Relaxed structures from a DFT study of the reaction O-SiMe3* + Ti(OiPr)4 → O-Ti(OiPr)3* + SiMe3(OiPr) (inhibitor's displacement; following O-H* + SiMe3(NMe2) → O-SiMe3* + HNMe2; the grafted Si is bonded to one O of the surface) on α-cristobalite SiO2(101) with 4.9 single silanols per nm²

They can include metastable forms and reference structures, such as a clean host or a free molecule. Learned potentials proposed many of the starting structures, and made any amorphous part.

A slab (C9H36O67Si32Ti), relaxed in r2SCAN+rVV10 with the first 40 atoms held:
145
Lattice="12.8567 0 0 -2.0524 12.6918 0 0 0 27.5" pbc="T T F"
H 7.08 2.814 6
H 3.353 5.987 6
H -0.375 9.16 6
H 8.755 12.333 6
H 1.73 0.184 6.474
H 10.859 3.357 6.474
H 7.132 6.53 6.474
H 3.405 9.703 6.474
O 5.86 1.102 7.332
O 2.133 4.275 7.332
O 11.262 7.448 7.332
O 7.535 10.621 7.332
Si 6.589 2.542 7.355
Si 2.862 5.715 7.355
Si -0.866 8.888 7.355
Si 8.264 12.061 7.355
Si 2.254 0.294 7.843
O 9.266 0.518 7.774
Si 11.383 3.467 7.843
O 5.539 3.691 7.774
Si 7.656 6.64 7.843
O 1.812 6.864 7.774
Si 3.929 9.813 7.843
O 10.942 10.037 7.774
O 0 2.816 7.898
O 9.129 5.989 7.898
O 5.402 9.162 7.898
O 1.675 12.335 7.898
Si 5.232 0.017 8.345
O 2.383 1.84 8.29
Si 1.505 3.19 8.345
O 11.512 5.013 8.29
Si 10.634 6.363 8.345
O 7.785 8.186 8.29
Si 6.907 9.536 8.345
O 4.058 11.358 8.29
O 7.806 2.577 8.414
O 4.078 5.75 8.414
O 0.351 8.923 8.414
O 9.48 12.096 8.414
Si 9.106 1.718 8.856
O 10.407 2.676 8.864
Si 5.378 4.892 8.851
O 6.68 5.849 8.863
Si 1.651 8.063 8.851
O 2.952 9.021 8.864
Si 10.779 11.238 8.851
O -0.776 12.194 8.864
O 5.23 0.688 9.812
O 1.519 3.829 9.824
O 10.657 6.999 9.826
O 6.915 10.187 9.823
O 5.195 4.315 10.349
O 1.473 7.46 10.339
O 10.577 10.66 10.346
O 8.935 1.144 10.36
O 9.206 5.334 11.249
O 5.474 8.518 11.238
O 1.735 11.717 11.202
Si 4.565 0.446 11.261
O 0.072 2.169 11.261
Si 0.852 3.59 11.268
Si 9.986 6.754 11.267
Si 6.256 9.936 11.27
O 3.558 1.65 11.639
O -0.17 4.8 11.596
O 8.964 7.959 11.598
O 5.229 11.125 11.641
Si 9.402 1.348 11.9
Si 5.668 4.536 11.882
Si 1.943 7.699 11.871
Si 11.077 10.858 11.874
O 7.136 3.92 12.144
O -0.308 10.241 12.088
O 10.874 0.749 12.173
O 5.799 6.104 12.243
O 3.412 7.09 12.151
O 2.065 9.271 12.193
O 9.507 2.914 12.282
Si 1.241 10.653 12.331
O -1.665 12.422 12.26
O 5.76 0.472 12.352
Si 12.428 1.116 12.396
O 2.006 3.629 12.396
Si 8.682 4.296 12.386
O 11.142 6.783 12.4
Si 4.96 7.475 12.373
O 7.43 9.956 12.385
Si -0.385 5.926 12.742
Si 8.747 9.088 12.74
Si 4.996 12.284 12.748
O 8.347 0.554 12.838
Si 3.332 2.782 12.787
O 4.612 3.776 12.838
O 0.883 6.927 12.823
O 10.028 10.072 12.829
O 5.196 8.149 13.84
O 1.533 11.32 13.754
O -0.174 1.773 13.867
O 8.906 4.982 13.851
H 6.113 8.158 14.148
H 0.747 1.774 14.17
O 2.983 2.146 14.227
H 9.814 4.945 14.183
O -0.721 5.212 14.169
O 8.395 8.373 14.163
O 4.62 11.626 14.198
H 8.76 7.495 14.317
H -0.298 4.366 14.35
H 4.89 10.723 14.406
H 3.671 1.624 14.718
H 6.181 2.759 14.682
H 2.876 7.887 15.039
H -0.521 12.298 15.011
H 7.36 1.517 15.14
H 1.302 8.634 15.39
H -1.133 9.941 15.383
Ti 2.294 11.625 15.401
C 6.645 2.246 15.525
O 4.778 0.725 15.561
C 2.18 8.16 15.834
H 10.378 11.002 15.811
C -0.535 11.906 16.038
H 7.192 2.985 16.114
O 3.26 10.292 16.133
C -1.463 10.708 16.085
H 1.853 7.248 16.337
C 5.598 1.559 16.383
O 0.788 11.474 16.364
H 0.119 0.697 16.733
H 4.798 8.181 16.666
H 4.93 2.318 16.813
C 2.861 9.098 16.814
H 1.82 1.153 16.929
C 1.113 0.325 16.989
H -1.478 10.281 17.09
H 4.812 12.66 17.087
C 4.094 8.48 17.445
C 6.213 0.741 17.503
H 2.148 9.392 17.595
H 3.821 7.595 18.022
H -0.957 12.646 18.016
H 5.439 0.26 18.105
H 4.585 9.191 18.11
H 6.81 1.378 18.158

A slab (C9H36O67Si32Ti), relaxed in r2SCAN+rVV10 with the first 40 atoms held:
145
Lattice="12.8567 0 0 -2.0524 12.6918 0 0 0 27.5" pbc="T T F"
H 7.08 2.814 6
H 3.353 5.987 6
H -0.375 9.16 6
H 8.755 12.333 6
H 1.73 0.184 6.474
H 10.859 3.357 6.474
H 7.132 6.53 6.474
H 3.405 9.703 6.474
O 5.86 1.102 7.332
O 2.133 4.275 7.332
O 11.262 7.448 7.332
O 7.535 10.621 7.332
Si 6.589 2.542 7.355
Si 2.862 5.715 7.355
Si -0.866 8.888 7.355
Si 8.264 12.061 7.355
Si 2.254 0.294 7.843
O 9.266 0.518 7.774
Si 11.383 3.467 7.843
O 5.539 3.691 7.774
Si 7.656 6.64 7.843
O 1.812 6.864 7.774
Si 3.929 9.813 7.843
O 10.942 10.037 7.774
O 0 2.816 7.898
O 9.129 5.989 7.898
O 5.402 9.162 7.898
O 1.675 12.335 7.898
Si 5.232 0.017 8.345
O 2.383 1.84 8.29
Si 1.505 3.19 8.345
O 11.512 5.013 8.29
Si 10.634 6.363 8.345
O 7.785 8.186 8.29
Si 6.907 9.536 8.345
O 4.058 11.358 8.29
O 7.806 2.577 8.414
O 4.078 5.75 8.414
O 0.351 8.923 8.414
O 9.48 12.096 8.414
Si 1.651 8.063 8.85
Si 9.107 1.719 8.855
O 10.407 2.677 8.865
Si 5.378 4.892 8.852
O 6.68 5.849 8.864
O 2.952 9.021 8.864
Si 10.78 11.239 8.851
O -0.775 12.194 8.864
O 5.229 0.683 9.814
O 1.521 3.833 9.822
O 10.658 7.002 9.825
O 6.914 10.18 9.826
O 1.466 7.455 10.335
O 10.581 10.664 10.348
O 8.937 1.148 10.359
O 5.195 4.32 10.352
O 9.2 5.34 11.244
O 1.738 11.718 11.224
Si 4.569 0.447 11.267
O 0.082 2.167 11.256
Si 0.855 3.592 11.265
Si 9.985 6.758 11.264
O 5.467 8.524 11.256
Si 6.256 9.939 11.276
O 3.561 1.652 11.64
O -0.174 4.795 11.594
O 8.964 7.964 11.595
O 5.237 11.136 11.641
Si 9.406 1.358 11.897
Si 5.668 4.539 11.886
Si 1.937 7.691 11.865
Si 11.079 10.86 11.877
O 7.136 3.923 12.147
O 3.405 7.079 12.143
O -0.307 10.243 12.095
O 10.878 0.758 12.17
O 2.064 9.261 12.189
O 9.513 2.924 12.276
O 5.796 6.107 12.253
Si 1.243 10.644 12.342
O -1.663 12.424 12.267
O 5.765 0.48 12.355
Si 12.433 1.12 12.393
O 2.009 3.635 12.392
Si 8.682 4.302 12.382
O 11.139 6.78 12.4
Si 4.948 7.473 12.381
O 7.429 9.956 12.392
Si -0.389 5.921 12.74
Si 8.748 9.089 12.742
Si 5.005 12.295 12.749
O 8.352 0.57 12.84
Si 3.332 2.784 12.786
O 4.615 3.776 12.843
O 0.878 6.922 12.822
O 10.027 10.075 12.829
O 8.908 4.99 13.847
O 1.537 11.284 13.777
O -0.172 1.786 13.862
O 5.159 8.139 13.856
H 0.75 1.791 14.165
O 2.975 2.146 14.223
H 9.816 4.951 14.179
O -0.722 5.203 14.166
H 6.07 8.143 14.179
O 8.409 8.367 14.164
O 4.642 11.642 14.201
H -0.321 4.343 14.33
H 8.759 7.479 14.299
H 4.913 10.74 14.408
H 3.653 1.605 14.709
H 6.241 2.657 14.666
H 2.574 8.11 14.896
H -0.483 12.393 15.011
H 7.362 1.421 15.267
H -1.217 10.059 15.315
Ti 2.265 11.602 15.435
O 4.737 0.706 15.565
C 6.64 2.184 15.564
H 10.334 11.177 15.72
C 2.182 8.187 15.91
H 1.186 8.637 15.876
C -1.533 10.829 16.021
C -0.546 11.98 16.028
H 7.163 2.946 16.146
O 3.28 10.316 16.17
H 2.089 7.178 16.317
C 5.527 1.566 16.391
O 0.744 11.472 16.383
H 0.161 0.82 16.72
H 4.852 2.36 16.738
H 4.105 8.568 16.774
C 3.11 9.029 16.766
C 1.13 0.395 16.993
H 1.877 1.191 16.97
H -1.602 10.386 17.017
H 4.663 12.685 17.254
C 6.051 0.794 17.588
H 1.067 0.003 18.009
H 5.228 0.353 18.155
C 2.612 9.198 18.189
H 1.634 9.682 18.185
H 6.613 1.453 18.252
H 2.521 8.226 18.677
H 3.305 9.811 18.766

A slab (C9H36O67Si32Ti), relaxed in r2SCAN+rVV10 with the first 40 atoms held:
145
Lattice="12.8567 0 0 -2.0524 12.6918 0 0 0 27.5" pbc="T T F"
H 7.08 2.814 6
H 3.353 5.987 6
H -0.375 9.16 6
H 8.755 12.333 6
H 1.73 0.184 6.474
H 10.859 3.357 6.474
H 7.132 6.53 6.474
H 3.405 9.703 6.474
O 5.86 1.102 7.332
O 2.133 4.275 7.332
O 11.262 7.448 7.332
O 7.535 10.621 7.332
Si 6.589 2.542 7.355
Si 2.862 5.715 7.355
Si -0.866 8.888 7.355
Si 8.264 12.061 7.355
Si 2.254 0.294 7.843
O 9.266 0.518 7.774
Si 11.383 3.467 7.843
O 5.539 3.691 7.774
Si 7.656 6.64 7.843
O 1.812 6.864 7.774
Si 3.929 9.813 7.843
O 10.942 10.037 7.774
O 0 2.816 7.898
O 9.129 5.989 7.898
O 5.402 9.162 7.898
O 1.675 12.335 7.898
Si 5.232 0.017 8.345
O 2.383 1.84 8.29
Si 1.505 3.19 8.345
O 11.512 5.013 8.29
Si 10.634 6.363 8.345
O 7.785 8.186 8.29
Si 6.907 9.536 8.345
O 4.058 11.358 8.29
O 7.806 2.577 8.414
O 4.078 5.75 8.414
O 0.351 8.923 8.414
O 9.48 12.096 8.414
Si 5.379 4.891 8.849
Si 10.775 11.238 8.847
Si 9.109 1.72 8.853
O 10.408 2.678 8.862
O 6.678 5.85 8.863
Si 1.651 8.064 8.852
O 2.952 9.021 8.865
O -0.774 12.188 8.867
O 5.241 0.655 9.826
O 1.534 3.83 9.824
O 10.677 7.013 9.819
O 6.894 10.172 9.834
O 5.204 4.287 10.337
O 1.467 7.475 10.345
O 10.528 10.664 10.335
O 8.954 1.148 10.356
O 9.219 5.338 11.207
Si 4.616 0.421 11.293
O 0.152 2.121 11.254
Si 0.891 3.562 11.273
Si 10.008 6.75 11.256
O 5.486 8.545 11.328
Si 6.284 9.954 11.314
O 1.805 11.681 11.295
O 3.586 1.617 11.646
O -0.159 4.741 11.617
O 8.988 7.948 11.602
O 5.301 11.165 11.718
Si 11.085 10.823 11.843
Si 9.457 1.374 11.881
Si 5.707 4.515 11.859
Si 1.957 7.663 11.877
O -0.302 10.171 11.938
O 10.923 0.747 12.135
O 7.177 3.896 12.11
O 3.426 7.04 12.108
O 9.588 2.945 12.241
O 5.831 6.086 12.193
Si 8.717 4.297 12.35
O 2.069 9.225 12.271
Si 1.209 10.589 12.335
O -1.623 12.375 12.268
O 5.804 0.488 12.383
Si 12.479 1.079 12.383
O 2.053 3.614 12.395
O 11.165 6.751 12.387
Si 4.966 7.436 12.392
O 7.489 9.956 12.394
Si -0.374 5.885 12.745
O 8.402 0.637 12.849
Si 3.379 2.767 12.774
O 4.662 3.753 12.831
O 0.905 6.87 12.821
Si 8.786 9.067 12.755
O 10.079 10.039 12.84
Si 5.069 12.337 12.815
O 8.925 4.996 13.813
O 1.277 11.212 13.815
O -0.136 1.735 13.858
O 5.115 7.981 13.911
H 0.774 1.707 14.188
O 3.047 2.13 14.225
H 9.828 4.957 14.158
O -0.725 5.195 14.18
H 5.992 8.258 14.202
O 8.469 8.346 14.18
H 8.709 7.416 14.261
O 4.816 11.714 14.286
H -0.304 4.352 14.379
H 3.715 1.564 14.666
H 4.137 12.189 14.797
H 3.376 9.407 15.023
H 5.667 2.836 15.168
H 1.293 8.054 15.243
H -1.028 9.765 15.189
H -1.908 12.071 15.165
H 7.03 1.722 15.381
O 4.696 0.408 15.608
H 2.737 7.087 15.562
Ti 1.45 11.668 15.558
C 6.219 2.242 15.897
C 2.129 7.916 15.93
C 2.971 9.173 16.012
H 10.25 9.807 15.969
C -1.573 10.147 16.056
C -1.516 11.663 16.105
O -0.155 12.096 16.208
O 2.125 10.265 16.421
C 5.315 1.247 16.604
H 6.663 2.925 16.624
H 4.76 8.226 16.714
H 1.733 7.657 16.915
C 4.115 9.058 16.998
H -1.133 9.722 16.961
H 4.712 9.971 17.004
H 4.507 1.786 17.116
H 4.831 12.55 17.097
H 9.504 11.997 17.171
H 12.711 0.643 17.279
C 10.562 12.249 17.266
C 6.07 0.387 17.599
H 3.731 8.879 18.005
H 3.361 12.341 18.064
H 10.933 11.85 18.212
H 6.501 1.011 18.384

A slab (C9H36O67Si32Ti), relaxed in r2SCAN+rVV10 with the first 40 atoms held:
145
Lattice="12.8567 0 0 -2.0524 12.6918 0 0 0 27.5" pbc="T T F"
H 7.08 2.814 6
H 3.353 5.987 6
H -0.375 9.16 6
H 8.755 12.333 6
H 1.73 0.184 6.474
H 10.859 3.357 6.474
H 7.132 6.53 6.474
H 3.405 9.703 6.474
O 5.86 1.102 7.332
O 2.133 4.275 7.332
O 11.262 7.448 7.332
O 7.535 10.621 7.332
Si 6.589 2.542 7.355
Si 2.862 5.715 7.355
Si -0.866 8.888 7.355
Si 8.264 12.061 7.355
Si 2.254 0.294 7.843
O 9.266 0.518 7.774
Si 11.383 3.467 7.843
O 5.539 3.691 7.774
Si 7.656 6.64 7.843
O 1.812 6.864 7.774
Si 3.929 9.813 7.843
O 10.942 10.037 7.774
O 0 2.816 7.898
O 9.129 5.989 7.898
O 5.402 9.162 7.898
O 1.675 12.335 7.898
Si 5.232 0.017 8.345
O 2.383 1.84 8.29
Si 1.505 3.19 8.345
O 11.512 5.013 8.29
Si 10.634 6.363 8.345
O 7.785 8.186 8.29
Si 6.907 9.536 8.345
O 4.058 11.358 8.29
O 7.806 2.577 8.414
O 4.078 5.75 8.414
O 0.351 8.923 8.414
O 9.48 12.096 8.414
Si 9.11 1.721 8.85
Si 10.774 11.238 8.846
O 10.408 2.681 8.862
Si 5.377 4.89 8.853
O 6.679 5.847 8.864
Si 1.651 8.064 8.854
O 2.952 9.02 8.864
O -0.774 12.187 8.867
O 5.248 0.628 9.847
O 1.527 3.848 9.813
O 10.675 7.009 9.821
O 6.916 10.171 9.829
O 5.191 4.294 10.344
O 10.513 10.664 10.332
O 8.956 1.153 10.351
O 1.465 7.486 10.353
O 0.136 2.13 11.224
O 9.199 5.343 11.206
Si 4.609 0.378 11.311
Si 0.878 3.57 11.256
Si 9.997 6.751 11.254
O 5.47 8.522 11.266
Si 6.265 9.936 11.285
O 1.745 11.665 11.265
O -0.171 4.748 11.608
O 8.98 7.954 11.592
O 3.606 1.593 11.677
O 5.273 11.15 11.652
Si 11.045 10.835 11.846
Si 9.437 1.382 11.88
Si 5.677 4.512 11.874
Si 1.933 7.679 11.892
O -0.351 10.165 11.967
O 7.153 3.906 12.121
O 3.407 7.076 12.146
O 10.906 0.768 12.15
O 9.56 2.952 12.247
O 5.794 6.083 12.217
O 2.026 9.238 12.299
Si 1.159 10.601 12.338
O -1.65 12.39 12.255
Si 12.466 1.103 12.371
O 2.052 3.621 12.359
Si 8.695 4.307 12.352
O 11.148 6.749 12.392
Si 4.958 7.454 12.376
O 7.442 9.929 12.396
O 5.758 0.351 12.451
Si -0.389 5.881 12.745
Si 8.755 9.064 12.749
O 8.366 0.639 12.819
Si 3.353 2.754 12.783
O 4.642 3.738 12.847
O 0.884 6.874 12.83
O 10.025 10.064 12.841
Si 5.09 12.273 12.815
O -0.122 1.788 13.827
O 8.909 5.016 13.81
O 1.221 11.269 13.802
O 5.168 8.069 13.865
H 0.806 1.805 14.114
H 6.077 8.27 14.122
O 2.927 2.15 14.221
H 9.814 4.976 14.15
O -0.734 5.171 14.173
H 8.676 7.385 14.222
O 8.446 8.321 14.167
H -0.368 4.292 14.321
O 5.09 11.659 14.299
H 4.439 11.028 14.649
H 3.487 1.509 14.72
H 2.727 7.888 14.841
H -0.933 9.368 14.846
H -1.431 11.886 14.909
H 5.681 2.597 15.003
H 6.841 1.313 15.403
Ti 1.775 11.406 15.527
O 4.3 0.467 15.77
C 6.132 2.031 15.819
O 3.182 10.308 15.785
C 2.624 7.967 15.922
H 10.543 9.088 15.908
C -1.246 9.312 15.892
H 10.06 11.629 15.999
C -1.718 11.791 15.958
H 1.578 8.161 16.169
H 4.547 8.869 16.196
H 2.913 7.01 16.361
H -0.712 8.494 16.376
H 0.566 0.034 16.471
H 6.677 2.732 16.455
C 3.505 9.078 16.455
C 5.078 1.306 16.637
C -0.975 10.63 16.593
O 0.427 10.907 16.573
H 4.377 2.034 17.064
H 4.344 12.448 17.328
C 5.688 0.473 17.748
H -1.25 10.548 17.652
C 3.369 9.271 17.953
H 2.335 9.514 18.21
H 4.018 10.075 18.302
H 2.863 12.622 18.299
H 6.221 1.114 18.452
H 3.648 8.353 18.474

A slab (C9H36O67Si32Ti), relaxed in r2SCAN+rVV10 with the first 40 atoms held:
145
Lattice="12.8567 0 0 -2.0524 12.6918 0 0 0 27.5" pbc="T T F"
H 7.08 2.814 6
H 3.353 5.987 6
H -0.375 9.16 6
H 8.755 12.333 6
H 1.73 0.184 6.474
H 10.859 3.357 6.474
H 7.132 6.53 6.474
H 3.405 9.703 6.474
O 5.86 1.102 7.332
O 2.133 4.275 7.332
O 11.262 7.448 7.332
O 7.535 10.621 7.332
Si 6.589 2.542 7.355
Si 2.862 5.715 7.355
Si -0.866 8.888 7.355
Si 8.264 12.061 7.355
Si 2.254 0.294 7.843
O 9.266 0.518 7.774
Si 11.383 3.467 7.843
O 5.539 3.691 7.774
Si 7.656 6.64 7.843
O 1.812 6.864 7.774
Si 3.929 9.813 7.843
O 10.942 10.037 7.774
O 0 2.816 7.898
O 9.129 5.989 7.898
O 5.402 9.162 7.898
O 1.675 12.335 7.898
Si 5.232 0.017 8.345
O 2.383 1.84 8.29
Si 1.505 3.19 8.345
O 11.512 5.013 8.29
Si 10.634 6.363 8.345
O 7.785 8.186 8.29
Si 6.907 9.536 8.345
O 4.058 11.358 8.29
O 7.806 2.577 8.414
O 4.078 5.75 8.414
O 0.351 8.923 8.414
O 9.48 12.096 8.414
Si 1.649 8.063 8.844
Si 10.778 11.239 8.848
Si 9.107 1.719 8.852
O 10.408 2.677 8.862
Si 5.377 4.893 8.852
O 6.681 5.846 8.864
O 2.95 9.02 8.866
O -0.774 12.192 8.864
O 5.269 0.643 9.834
O 1.54 3.835 9.825
O 10.645 6.999 9.831
O 6.917 10.18 9.82
O 8.94 1.137 10.348
O 1.439 7.445 10.321
O 10.576 10.666 10.344
O 5.177 4.323 10.351
O 0.104 2.171 11.242
Si 4.629 0.428 11.295
Si 0.882 3.59 11.271
O 9.211 5.381 11.311
Si 10.006 6.79 11.298
O 5.485 8.546 11.285
Si 6.277 9.959 11.283
O 1.756 11.725 11.297
O 3.627 1.655 11.616
O -0.134 4.793 11.622
O 9.014 8.011 11.649
O 5.276 11.18 11.617
Si 1.962 7.671 11.833
Si 9.428 1.373 11.875
Si 5.69 4.544 11.872
Si -1.759 10.872 11.86
O 3.428 7.039 12.047
O 10.898 0.75 12.128
O 7.146 3.887 12.079
O -0.295 10.22 12.051
O 9.553 2.943 12.22
O 5.829 6.11 12.236
O 2.102 9.244 12.155
O -1.615 12.439 12.236
Si 1.248 10.599 12.341
O 5.778 0.439 12.433
Si 12.446 1.117 12.366
O 2.039 3.606 12.405
Si 8.677 4.291 12.388
O 11.192 6.792 12.402
Si 4.958 7.463 12.373
O 7.468 9.993 12.37
O 8.373 0.624 12.837
Si 3.382 2.778 12.754
Si -0.348 5.928 12.76
O 0.922 6.933 12.833
Si 8.781 9.15 12.784
Si 5.072 12.285 12.784
O 4.635 3.792 12.85
O 10.07 10.126 12.856
O -0.182 1.783 13.841
O 8.775 4.874 13.897
O 5.192 8.049 13.864
O 1.475 11.133 13.85
H 0.73 1.76 14.162
O 3.055 2.061 14.187
O -0.619 5.231 14.205
H 9.63 5.185 14.21
O 4.91 11.489 14.176
H -0.414 4.292 14.281
H 4.469 8.489 14.341
O 8.571 8.514 14.26
H 3.576 1.282 14.407
H 2.905 6.356 14.484
H 7.672 8.223 14.453
H -0.885 9.066 14.716
H -1.005 11.663 14.791
H 4.428 11.856 14.938
O 2.839 8.889 15.427
Ti 2.059 10.546 15.486
C 3.073 6.464 15.554
H 4.147 6.5 15.743
H 10.523 8.986 15.713
C -1.247 9.058 15.749
C -1.364 11.583 15.819
H 10.403 11.556 15.796
H 1.305 7.605 15.905
H 2.664 5.579 16.046
C 2.378 7.693 16.105
O 3.148 11.85 16.176
H -0.856 8.173 16.254
H -1.049 12.472 16.369
C -0.818 10.324 16.465
O 0.617 10.386 16.493
H 4.139 1.547 16.735
H 6.306 0.46 17.268
C 3.322 12.585 17.39
H -1.129 10.28 17.515
C 4.219 0.859 17.577
C 2.611 7.849 17.597
H 3.283 0.303 17.669
H 3.678 7.974 17.796
H 2.073 8.712 17.99
H 2.263 6.961 18.127
H 4.271 10.91 18.366
H 4.359 1.449 18.485
C 3.468 11.623 18.555
H 2.535 11.073 18.703
H 3.694 12.167 19.474
